GGA-PBEsol run on Q³ α-cristobalite SiO2(101) surface (4.9 SiOH nm⁻²), band of the O-H stretch of hydrogen-bonded OH bonded to Si (one mode per cell) at the reacting site after the step O-HfCl3* + iPrOH → O-HfCl2(OiPr)* + HCl (earlier: HfCl4 binds at O-H and loses Cl as HCl), A_cell = 1.6 nm² (remark: not checked against measurements; another conformer than in r2SCAN+rVV10; the product may have lower forms) finished: infrared intensity (per cell, field normal to the surface) = 160 km/mol
rev-vdW-DF2//r2SCAN+rVV10 run on H-covered Ge(110) surface, apart from the reacting sites, reaction CH3* + H* → CH4(g) (recombinative desorption) at two top atoms that face each other across a trough (Ge-CH3 and Sn-H), lateral cell area of 1.36 nm² (remark: not checked against measurements) finished: reaction energy (to the separated products) = 0.48 eV, reaction energy (to the adsorbed products, before desorption) = 0.37 eV, desorption energy of the gaseous product = 0.11 eV
HSE run on rutile tin dioxide, pair made of Zn replacing Sn and Ta replacing Sn, charge 0, spin 1/2, about Cs symmetry, nucleus: Zn with 5 O at 2.01 to 2.27 Å, part of the defect, 2.27 Å from the atom with the most spin (remark: the isotropic part lacks core polarization) finished: principal ⁶⁷Zn hyperfine value (smallest in size) = -4.69 MHz, principal ⁶⁷Zn hyperfine value (middle in size) = -5.04 MHz, principal ⁶⁷Zn hyperfine value (largest in size) = -5.42 MHz
harmonic transition-state theory on rev-vdW-DF2 run on the reaction SiBrCH3* → CH3* + SiBr* on Si-terminated HfSi(210) (axes b < c < a) (remark: this method missed its lab check on barriers) finished: log10 of the forward rate constant in s⁻¹ (200 °C) = -1.3, log10 of the forward rate constant in s⁻¹ (300 °C) = 1.2, log10 of the forward rate constant in s⁻¹ (400 °C) = 2.9, log10 of the backward rate constant in s⁻¹ (300 °C, per site at unit coverages) = 7.9
HSE run on hydrogen interstitial close to the amorphous La2O3/amorphous SiO2 interface, a-La2O3 side, 5.5 Å from interface 1, nearest neighbors 1 La and 1 O (q = +2), 4 La (q = -1) (remark: one site in one model; shallow levels aren't counted; includes a wider rearrangement of the stack; its depth differs with its charge) finished: stable charge with the Fermi level at the VBM of amorphous La2O3 = 2 e, stable charge with the Fermi level at the CBM of amorphous La2O3 = -1 e
DFT-LDA run on polar Pca2₁ phase of HfO2 with 6.25 cat.% Er and compensating vacancies on 1.56% of O sites, (001) layer under equibiaxial strain of 0%, one Hf30Er2O63 special quasi-random cell, domain-wall-free polarization reversal through the tetragonal phase (remark: not checked against measurements; the tetragonal structure is no minimum here, so the path may pass by others) finished: switching barrier = 63.3 meV per formula unit, energy of the reversed state relative to the start, with the dopants left in place = 14.4 meV per formula unit, spontaneous polarization (half the charge switched along c) = 52.0 μC/cm²
HISS + one-dimensional multiphonon theory with HSE06 coupling run on Si2N2O (disilicon dinitride oxide) (space group No. 36), Bi replacing Si, spin magnetic moments of 0 and 1 μB in charge states +1 and 0, respectively (remark: such values missed their lab check badly, and real capture can be far faster) finished: direct multiphonon capture cross-section at 300 K (hole capture at charge 0) = 2.2e-18 cm²
LAK on r2SCAN geometries run on cubic BN (F-43m) with Sn on 3.12% of the B sites (2.7×10²¹ cm⁻³), periodic array of neutral dopants, at the undoped r2SCAN lattice, no spin-orbit coupling (remark: not checked against measurements) finished: Fermi level above the conduction band edge (undoped host with as many electrons in rigid bands) = 0.721 eV, density of states at the Fermi level (undoped host with as many electrons in rigid bands) = 6e+21 per eV per cm³
LAK on r2SCAN geometries run on low-density amorphous InGaZnO4 (5.53 g/cm³), Zn atom (bonded to 4 O; 2.45 Å from the defect) at an O vacancy with one H 4.3 Å away (charge +1; as H on metal; the missing O was bonded to 3 Ga and 1 Zn; the metals nearest to the vacant site are Ga at 2.1 Å, Zn at 2.2 Å, Ga at 2.4 Å, Ga at 2.5 Å and Ga at 3.1 Å) (remark: such values missed their lab check; a learned potential made the glass; the structure isn't a minimum in HSE06) finished: quadrupole coupling C_Q of ⁶⁷Zn = 20.8 MHz
LAK on r2SCAN geometries run on am-Ga2O3, O atom (bonded to 3 Ga; 2.55 Å from the defect) at an O vacancy holding one H (charge -1; as H on metal; the missing O was bonded to 3 Ga; nearest metals Ga at 1.4 Å, Ga at 1.7 Å, Ga at 2.1 Å, Ga at 3.1 Å and Ga at 3.5 Å) (remark: such values missed their lab check; a learned potential made the glass; metals trap two of the electrons) finished: quadrupole coupling C_Q of ¹⁷O = 4.72 MHz
rev-vdW-DF2 run on Ru(CH2CHCHCH2)(PhEt) adsorbed on Ru(10-15) precovered with 5.9 NH per nm², 1.69 nm² cell, PhEt: ethylbenzene (remark: this method missed its lab check on clean surfaces; the layer rearranges into a higher form than its reference, and a lower one may exist; the search may have missed a lower arrangement of the layer) finished: adsorption energy (negative if bound) = -2.88 eV, change in adsorption energy from the clean surface (positive if weaker) = 1.64 eV
PBEsol on r2SCAN+rVV10 geometries run on free-standing (001) slab of antipolar orthorhombic (Pbca) ZrO2 with 6 cation layers, Miller indices referred to a 10.1 × 5.3 × 5.1 Å cell, 2 HF adsorbed per 53 Å² surface cell on each side (remark: not checked against measurements; sensitive to the arrangement of H) finished: magnitude of the difference between its faces' vacuum levels = 0.00 eV
B3LYP-D4/C-PCM with 12 explicit outer waters run on [Ru(C2O4)2(H2O)2]²⁻ dianion in the aqueous phase, octahedral, singlet, ligand bound by 4 carboxyl O; ligand, in any protonation state: oxalate finished: mean bond length from Ru to the ligand's carboxyl O = 2.091 Å, mean bond length from Ru to water = 2.167 Å, number of hydrogen bonds donated to the outer waters = 3, number of hydrogen bonds accepted from the outer waters = 11
optB86b-vdW on r2SCAN geometries run on NbN (space group P-6m2), Cd on Nb's site (remark: not checked against measurements; a structure wasn't relaxed in its final electronic state) finished: solution energy (against bulk Cd and bulk Nb) = 5.17 eV
LAK on r2SCAN geometries run on amorphous GaZnO_x (Ga/Zn = 1/1), O atom (bonded to 1 Ga and 3 Zn; 2.52 Å from the defect) at an O vacancy holding one H (charge -1; as H on metal; the missing O was bonded to 1 Ga and 3 Zn; nearest metals Zn at 1.7 Å, Ga at 1.7 Å, Zn at 1.8 Å, Zn at 2.1 Å and Zn at 3.7 Å) (remark: such values missed their lab check; a learned potential made the glass; it may ionize in a larger cell; metals trap two of the electrons; the sign means little, as η is near 1) finished: quadrupole coupling C_Q of ¹⁷O = -1.82 MHz
ωB97M-V/SMD//B3LYP-D4 run on NH2O⁻-induced Si–Si bond breaking in water at a SiHF-Si edge position of the H-passivated Si10 cage mimicking Si(100), 3 extra explicit H2O, [etchant] = 1 M, associative pathway (remark: this method missed its lab check) finished: Gibbs energy of the fourth transition state relative to the separated reactants (H transfer, 25 °C) = -12.9 kJ/mol, Gibbs energy of the product complex relative to the separated reactants (25 °C) = -127.1 kJ/mol
r²SCAN run on WC (tungsten carbide) (space group No. 187), Cl at an interstitial site, alternative low-energy site, Cl kicks out a host C atom and occupies its site, coordinated by 6 W and 9 C, 0.05 Å from the nearest ideal C position, with host C displaced off-lattice finished: Bader charge of Cl = -0.86 e, Bader volume of Cl = 12.4 Å³
r2SCAN+rVV10 run on amorphous SiO2 with one OH group per six Si atoms (Si36O75H6 model), one NO molecule, at rest in the lowest-energy site of one cell, centered 3 Å from the nearest atom of the pristine glass, shortest contact N–O 3.00 Å (remark: the glass is a bond-switching model; the search can miss sites where the gas takes an electron or reacts) finished: harmonic wavenumber of the guest with the glass held still (highest mode) = 1990 cm-1, harmonic wavenumber of the guest with the glass held still (2nd highest mode) = 160 cm-1, harmonic wavenumber of the guest with the glass held still (3rd highest mode) = 130 cm-1, harmonic wavenumber of the guest with the glass held still (4th highest mode) = 100 cm-1, harmonic wavenumber of the guest with the glass held still (5th highest mode) = 80 cm-1, harmonic wavenumber of the guest with the glass held still (6th highest mode) = 60 cm-1
optB88-vdW//rev-vdW-DF2 run on reaction MoH2(EtCp)2* → MoH(EtCp)2* + H* on Mo(110) precovered with 9.1 O per nm², lateral cell area: 1.75 nm² (remark: the same calculation in rev-vdW-DF2 missed its lab check on clean surfaces' barriers) finished: energy of the transition state relative to the gas-phase reactant = -3.10 eV, energy of the transition state less that on the clean surface, both relative to the gas = 1.32 eV
r2SCAN ΔSCF run on amorphous In-Ga-Zn-O (In:Ga:Zn = 2:1:3), In atom (with a share of the trapped electrons; neighbours O at 2.08, 2.21, 2.22 and 2.32 Å; nearest metal Zn at 2.71 Å; 2.45 Å from the defect) at an O vacancy holding one H (charge -1; as H on metal; the missing O was bonded to 2 In and 1 Ga; nearest metals Ga at 2.0 Å, In at 2.4 Å, In at 2.4 Å, Zn at 3.1 Å and Ga at 3.1 Å) (remark: not checked against measurements; a learned potential made the glass; it may ionize in a larger cell; metals trap two of the electrons, and in HSE06 such forms are almost never as stable as charge +1; includes a lasting rearrangement of the glass; without the cell's charged background, about 0.2 eV higher per unit of positive charge) finished: core-level In 3d binding-energy shift (relative to its element's mean in the defect-free film) = -0.28 eV
HSE run on wurtzite aluminum nitride, Mn replacing Al, spin magnetic moments of 2 and 3 μB in charge states +2 and +1, respectively (remark: such energies were too low in their lab check) finished: vertical emission energy if radiative (electron capture at charge +2) = 3.98 eV, vertical photoionization energy (hole release from charge +2) = 1.61 eV
GGA-PBEsol run on cubic Y2O3 (space group Ia-3), Mg migration by the vacancy mechanism, path: the lowest for long-range travel, on Y's site, paired with a vacancy of Y, charge -4 (remark: the pair may not be bound; a rival form or path lies close; not checked against measurements) finished: lowest principal value of the saddle's elastic dipole less the ground state's orientation average (positive if it expands the crystal) = -9.7 eV, middle principal value of the saddle's elastic dipole less the ground state's orientation average (positive if it expands the crystal) = -6.3 eV, highest principal value of the saddle's elastic dipole less the ground state's orientation average (positive if it expands the crystal) = 4.5 eV
r2SCAN+rVV10 run on a-Si3N4 surface (4.3 NH2 nm⁻², 4.3 NH nm⁻²), band of the antisymmetric C-H stretch of CH3 bonded to N (the 3rd highest in wavenumber of 3 such; 3 modes per cell) at the reacting site after the step N-H* + Hf(NMe2)4 → N-Hf(NMe2)3* + HNMe2, A_cell = 1.2 nm² (remark: not checked against measurements; one small patch, and a learned potential made the glass; the product may have lower forms) finished: infrared intensity (per cell, field normal to the surface) = 27 km/mol
optB86b-vdW on r2SCAN geometries run on RuAl (ruthenium aluminide) (space group No. 221), vacancy-assisted La migration, on the Al sublattice, in a pair with one Al vacancy (remark: the same calculation in r2SCAN missed its lab check; a structure wasn't relaxed in its final electronic state; an upper bound; the vacancy wasn't relaxed in its final electronic state) finished: activation energy of diffusion at a fixed vacancy concentration = 2.60 eV
harmonic transition-state theory on rev-vdW-DF2 run on reaction Al(CH3)2(Cp)* → Al(CH3)(Cp)* + CH3* on Al-terminated NiAl(100) (remark: this method missed its lab check on barriers) finished: log10 of the reaction probability per collision from the gas (300 °C) = 0.0
DD-r2SCAN run on monoclinic HfO2 (space group P21/c), Sn on Hf's site next to interstitial Cu, in its lowest form at each charge (remark: not checked against measurements) finished: transition level above valence band (+2/+1) = 3.07 eV, pressure coefficient of the transition level's height above the valence band (+2/+1) = 1 meV/GPa, pressure coefficient of the transition level's depth below the conduction band (+2/+1) = 6 meV/GPa
B2GP-PLYP-D3(BJ)//ωB97X-D3(BJ) run on gas-phase dissociative ionization e⁻ + Ru(CO)2(tBu-dad) → Ru(CO)2 + tBu-dad⁺ + 2 e⁻, tBu-dad: 1,4-di-tert-butyl-1,4-diazabutadiene (remark: not checked against measurements; a ground state's spin is unsure) finished: thermochemical threshold energy at 0 K = 11.14 eV
r²SCAN run on amorphous In-Ga-Zn oxide (In:Ga:Zn = 3:1:2), O atom (bonded to 2 In and 2 Ga; 2.71 Å from the defect) at an O vacancy holding one H (charge +1; as H on metal; the missing O was bonded to 3 In and 1 Ga; nearest metals Ga at 1.9 Å, In at 2.2 Å, In at 2.3 Å, In at 2.7 Å and Zn at 3.0 Å) (remark: not checked against measurements; a learned potential made the glass; without the cell's charged background, about 0.2 eV higher per unit of positive charge; with the core hole its sign may differ) finished: initial-state O 1s binding-energy shift (relative to its element's mean in the defect-free film) = 0.05 eV, initial-state O 1s binding-energy shift (relative to the same atom without the defect) = -0.05 eV
ωB97M-V//ωB97X-D3(BJ) run on the gas-phase dissociative electron attachment e⁻ + MgH(NiPr2) → MgH⁻ + NiPr2 (remark: not checked against measurements) finished: thermochemical threshold energy at 0 K = 2.31 eV
r2SCAN on r2SCAN+rVV10 geometries run on clean, dimerized Si0.5Ge0.5(100) with p(2x2) dimer buckling, O atom (bonded to C) of intact adsorbed CO, surface coverage 0.82 nm⁻² (remark: one random arrangement of the alloy) finished: Bader charge of O (ground state) = -1.08 e
r2SCAN on HSE06 geometries run on wurtzite gallium nitride (space group No. 186), K replacing Ga, charge 0, spin 1, about Cs symmetry, nucleus: Ga with 4 N at 1.92 to 1.94 Å, 1.94 Å from the atom with the most spin, mean of 2 alike (remark: the isotropic part lacks core polarization; in a test radical the isotropic part was over 25% off the all-electron value) finished: isotropic ⁶⁹Ga hyperfine coupling a = -44.3 MHz, axial ⁶⁹Ga hyperfine coupling b (A∥ = a + 2b) = -0.94 MHz
GGA-PBEsol run on yttrium and tantalum co-doped Hf0.5Zr0.5O2, antipolar orthorhombic phase (Pbca), at 6.25% and 6.25% of cation sites, respectively, polar-phase (001) in-plane lattice, ε∥ = 0%, this phase in its lowest-energy epitaxial orientation, single quasirandom Hf14Zr14Y2Ta2O64 supercell (remark: not checked against measurements) finished: energy relative to the polar Pca21 film = -12.8 meV per formula unit